First-principles data

[r2SCAN ΔSCF] rutile SnO2 (P42/mnm), C on O's site, charge +4, atom: Sn with 5 O at 1.99 to 2.36 Å and 1 C at 2.35 Å, 2.1 Å from the defect (remark: such values missed their lab check, which had only other elements; metastable, as the same atoms form a lower defect; a lower, rearranged state exists): Sn 3d binding energy shift with respect to the pristine bulk = 1.48 eV, Sn 3d initial-state CLS vs. defect-free bulk = 1.73 eV, ΔEB(Sn 3d) due to final-state effects (vs. the pristine host) = -0.25 eV
[ωB97M-V without VV10//ωB97X-D3(BJ)] gaseous GeMe3(NMe2), name: (dimethylamino)trimethylgermane (remark: not checked against measurements): rotationally averaged electronic polarisability in the static limit = 15.4 Å³
[r2SCAN+rVV10] Ge-doped tetragonal ZrO2 (P42/nmc) with 6.25% of the cation sites substituted, clamped to the polar phase's (001) plane at -3% biaxial strain, in its own lowest orientation, one quasi-random Zr30Ge2O64 cell (remark: this method missed its lab check): mean static k value at fixed strain = 34.7, out-of-plane static k value at fixed strain (4-fold axis perpendicular to the film plane) = 18.0, smallest principal value of εr^S (static) = 18.0, ε2^S (static, ε1^S ≤ ε2^S ≤ ε3^S, principal values) = 38.7, greatest principal value of the static relative permittivity tensor at zero strain change = 47.4
[B2GP-PLYP-D3(BJ)//ωB97X-D3(BJ)] gas-phase dissociative ionization e⁻ + Si(OH)(OEt)3 → Si(OH)(OEt)2 + OEt⁺ (rearranged) + 2 e⁻ (remark: not checked against measurements): 0 K thermochemical limit for the reaction = 11.59 eV
[HSE06 on r2SCAN geometries] In-Ga-O in the amorphous phase (In:Ga at. ratio 3:1), Ga atom (bonded to 4 O; 3.18 Å from the defect) at interstitial H (charge -1; as H on metal; nearest metals In at 1.9 Å, In at 2.0 Å, Ga at 2.8 Å, Ga at 3.2 Å and In at 3.4 Å) (remark: such values missed their lab check; a learned potential made the glass; usually not the lowest form at this charge; the sign means little, as η is near 1): C_Q (e²qQ/h) of ⁷¹Ga = -18.5 MHz
[transition-state theory on optB88-vdW//r2SCAN+rVV10] bare Cu(111) surface, reaction Ru(dmbd)(CO)3 → Ru(CO)3* + dmbd* (Ru(dmbd)(CO)3 = tricarbonyl(2,3-dimethylbutadiene)ruthenium) at a full inhibitor layer of ethanol (bound by EtOH → C2H5O* + ½ H2; 4.7 per nm²), less one molecule per cell,, 1.48 nm² cell, gas at 10 Pa (remark: not checked against measurements; a by-product's leaving isn't counted; from a constrained structure, not a true saddle; the inhibitors move aside, over an unknown barrier; the product can fall back, so it assumes a further step that takes 1 s; with estimated vibrations): log10 of the site-normalized net reaction rate in s⁻¹ at 150 °C, with competing channels neglected = -4.5, log10 of the site-normalized net reaction rate in s⁻¹ at 250 °C, with competing channels neglected = -6.3, log10 of the site-normalized net reaction rate in s⁻¹ at 350 °C, with competing channels neglected = -7.6
[RPBE//rev-vdW-DF2] reaction CH2C* → CH2* + C* on Si-terminated TiSi(210) (axes b < c < a): activation barrier relative to the adsorbed reactant = 1.92 eV
[HSE06 ΔSCF on r2SCAN geometries] amorphous In-Ga-Zn oxide (In:Ga:Zn = 5:1:3), Zn atom (neighbours O at 1.92, 1.95 and 1.99 Å; H at 1.71 Å; nearest metal In at 3.21 Å; 1.71 Å from the defect) at interstitial H (charge -1; as H on metal; nearest metals Zn at 1.7 Å, In at 1.9 Å, In at 2.9 Å, Zn at 3.1 Å and In at 3.5 Å) (remark: not checked against measurements; a learned potential made the glass; usually not the lowest form at this charge; includes a lasting rearrangement of the glass; without the cell's charged background, about 0.2 eV higher per unit of positive charge): ΔBE(Zn 2p) relative to the Zn mean in the defect-free film = -0.10 eV
[r²SCAN] non-crystalline InGaZnO4 formed by cooling at 270 kelvin per picosecond, O atom (bonded to 3 In and 1 Zn; to 2 In and 2 Zn without the defect; 2.66 Å from the defect) at interstitial H (charge -1; as H on metal; nearest metals Zn at 1.7 Å, In at 1.8 Å, Zn at 2.9 Å, Ga at 3.2 Å and In at 3.4 Å) (remark: such values missed their lab check; a learned potential made the glass; usually not the lowest form at this charge; includes a lasting rearrangement of the glass): NQCC C_Q for ¹⁷O = -2.71 MHz, electric field gradient asymmetry parameter = 0.77
[RPBE//r2SCAN+rVV10] Cl-terminated Si(100)-(2×1), one Cl per dimer atom, etch step (*Si)2(*SiCl)SiCl → the surface without it + SiCl2(g) (SiCl2 leaving, with its neighbour's Cl), 1.18 nm² cell (remark: r2SCAN+rVV10 missed its lab check on desorption; for the first to leave a perfect terrace; other bonds change too): net reaction energy after product desorption = 4.01 eV, desorption energy (E_des) of the gas-phase product = -0.40 eV
[HSE06] ScAl7N8 (Cm), interstitial B, an ordered alloy: shortest B–N bond length, q = +3 = 1.46 Å, shortest B–N bond length, q = +2 = 1.53 Å, shortest B–N bond length, q = +1 = 1.59 Å, shortest B–N bond length, q = -1 = 1.40 Å, shortest B–N bond length, q = -2 = 1.45 Å, shortest B–N bond length, q = -3 = 1.58 Å
[PBE0-D3(BJ)//ωB97X-D3(BJ)] gas-phase HONO fragmenting into N(OH) and atomic oxygen, parent molecule: nitrous acid (remark: not checked against measurements): D_0 = 5.34 eV